Compound & Symmetry & Case & Functional & Result \\
\hline
ScPrS$_{3}$ & Pnma, orthorhombic & - & r2SCAN+rVV10 & lattice thermal conductivity along a at 300 K by the Boltzmann equation in r2SCAN 3.18 W/(m K); lattice thermal conductivity along b at 300 K by the Boltzmann equation in r2SCAN 2.74 W/(m K); lattice thermal conductivity along c at 300 K by the Boltzmann equation in r2SCAN 2.33 W/(m K); free path beyond which half of the heat is carried at 300 K by the Boltzmann equation in r2SCAN 29.1 nm; mean lattice thermal conductivity with one isotope of each element at 300 K by the Boltzmann equation in r2SCAN 2.77 W/(m K); share of the heat-carrying phonons' scattering that is by four-phonon collisions at 300 K by the Boltzmann equation in r2SCAN 9.2 % \\
MnMgO$_{3}$ ilmenite & - & - & r2SCAN+U & bulk modulus 182 GPa \\
SrGa4O7 & C2/c & (111) surface & DFT-r2SCAN & ionization energy 5.79 eV \\
BiHo$_{6}$O$_{12}$ & R$\bar{3}$, rhombohedral & (21$\bar{3}$1)-oriented surface & DFT-r2SCAN & surface energy 0.98 J/m2 \\